First-principles data

methyl-terminated OSG (SiCOH) with Me/Si = 1.0 (Si22C22O33H66 cell), reaction Si-CH3 + H2S → Si-SH + CH4 of one molecule with one Si-CH3 bond, at the bond with the lowest transition state found by rev-vdW-DF2 on r2SCAN+rVV10 geometries (remark: barely checked against measurements; the glass is a bond-switching model; probably about 0.2 eV too low, to judge by coupled cluster on molecules) => activation barrier (from the molecule's lowest state beside the bond) 2.12 eV